mBEEF gives PtNi4CuAl6 (space group P4mm) a N(E) within ~0.4 eV of EF of 0.333 states/eV per atom. PET-MAD-S 1.6 (machine-learned potential) predicts that MoRh6Ga (space group P4/mmm) has a formation energy per atom of -0.33 eV atom⁻¹. DFT-PBEsol predicts that the MgZn₂N₂(112̄0) surface (space group P3̄m1, #164) (thickness t = 6.6 Å) has a surface energy σ of 1.35 J/m². optB88-vdW predicts that an indium-on-niobium substitution in NbAu₂ (space group P6/mmm, #191) (1/9 substitution) has a N(E) within ~0.4 eV of EF of 0.464 states/eV per atom.